{"formula": "MgTiCo2", "sg": "Fm-3m", "xc": "r²SCAN", "mean spins by Hirshfeld partitioning (Co) [μB]": 1.06}